Calculations on monoclinic Mn2SiGe (space group P21) with PET-OMat-S (machine-learned potential) (remark: without LO-TO splitting) yield a maximum zone-center phonon frequency (no LO-TO splitting) of 403 1/cm.
With EAM (force field), we obtain for tetragonal FePt6Au (space group P4/mmm) (remark: without LO-TO splitting) a maximum zone-center phonon frequency (no LO-TO splitting) of 195 1/cm.